According to LDA, B3P2Bi (space group P3m1) (on the lattice of B3P2Sb) has a DOS within ~0.4 eV of EF of 0.098 states/eV per atom.
At the HSE06 level, MoSSe (space group #62) (cell parameters taken from ZrSSe) shows a DOS within ~0.4 eV of EF of 0.483 states/eV per atom.